We ran GGA-PBEsol on the (001) facet of tetragonal Nb2TaC3 [I4/mmm] (slab thickness = 13.5 Å) and found that its WF is 3.7 eV.

When the (111) facet of L12-ordered Pd3Co (slab thickness = 4.5 Å) is calculated with AM05, the WF is 5.1 eV.

When a (11-20) film of AlAs (aluminum arsenide) (around 9 angstroms thick, outermost arsenic swapped out for phosphorus) is calculated with GGA-PBEsol, the WF is 5.2 eV.

When the (10-10) facet of delta′-niobium nitride (slab thickness = 10.3 Å) is calculated with optB88-vdW, the WF is 4.0 eV. Measurements on NbN (phase not stated) find a work function of 3.92 eV.

We ran LDA on the (11-20) surface of TiNbC2 [R-3m] (7.7 Å film) and found that its WF is 4.2 eV.

When the (110) facet of PtSn4-type Sn4Ir (slab thickness = 11.3 Å) is calculated with WC, the WF is 4.2 eV.

When the (11-20) facet of rhombohedral ZrHfSe4 [R-3m] (slab thickness = 5.0 Å) is calculated with rev-vdW-DF2 (remark: doubtful), the WF is 5.0 eV.

We ran GGA-PBEsol on neutral antisite Si on the C sublattice (SiC) (site 2 of 3) in a sheet of PbSi3C3Sn (cell size N_atoms = 32) (remark: doubtful) and found that its WF is 4.1 eV.

We ran GGA-PBE on the (11-20) facet of anti-CdI2-type dititanium oxide [P-3m1] (slab thickness = 7.4 Å) and found that its WF is 3.2 eV.

We ran GGA-PBE on a (111) film of Ag3Au (thickness ≈ 10 Å) and found that its WF is 4.6 eV.

We ran GGA-PBEsol on the (100) surface of CaN2 [I4/mmm] (10.6 Å film) and found that its WF is 2.6 eV.

We ran GGA-PBEsol on the (010) surface of NiSi [Pmmn] (6.6 Å film) and found that its WF is 4.9 eV. As measured, NiSi (Pnma) has a work function of 4.82 eV.

When Sn-site In (InSn) in a sheet of SnO (tin monoxide) (with 12.5% indium) is calculated with GGA-PBE, the WF is 4.6 eV.

When the (0001) surface of Ni3Sn [P63/mmc] (6.3 Å film) is calculated with GGA-PBEsol, the WF is 4.8 eV.

We ran GGA-PBE on a (100) film of Mo5Nb (~8 Å thick ({111} of the parent cubic lattice)) and found that its WF is 4.0 eV.

We ran r²SCAN on the (101) facet of tetragonal Al4CuPt [P4/mmm] (slab thickness = 13.4 Å) and found that its WF is 4.4 eV.